First-principles data

| Crystal | System | Method | Remark | Isotropic hyperfine coupling constant for ⁹Be [MHz] | Axial hyperfine constant (A∥ − a_iso)/2 of the ⁹Be nucleus [MHz] | Quadrupole interaction constant eQV_zz/h for ⁹Be [MHz] | net unpaired spin inside the atomic Voronoi polyhedron [electrons] |
|---|---|---|---|---|---|---|---|
| 4H-SiC | (Be_Si + B_C) complex, 4H polytype, charge 0, spin 1/2, on the hexagonal site of Si and the quasi-cubic site of C, about Cs symmetry, nucleus: Be with 3 C at 1.77 to 1.82 Å, part of the defect, 2.44 Å from the atom with the most spin | PBEsol on HSE06 geometries | this charge is never the stable one; probably depends on the cell's size | 0.81 | -0.46 | 1.94 | 0.014 |